Computed values

With GGA-PBEsol, we obtain for the barium silver phosphide Ba2AgP in R-3m, No. 166 (remark: without LO-TO splitting) an ω_max(Γ) of 198 cm-1.

Calculations on intermetallic Sr2Ag in Pnnm, No. 58 with PET-OMat-S (machine-learned potential) yield a lowest Γ-point phonon frequency excluding acoustic modes (imaginary reported as negative) of 42.30 cm-1.

With r²SCAN, we obtain for intermetallic VNb2Rh3 in P4/mmm, No. 123 (at the lattice parameters of TaNb2Rh3) (remark: without LO-TO splitting) an ω_max(Γ) of 230 cm-1.

Calculations on the tin silicide SnSi7 in Cm, No. 8 ((001)-plane biaxial strain: +0.8%) with GGA-PBEsol yield a calculated minimum direct band gap of 0.432 eV.